Within r2SCAN meta-GGA, the (210) facet of Fe<sub>4</sub>Ni (I4/m) is found to have a work function of 4.54 eV.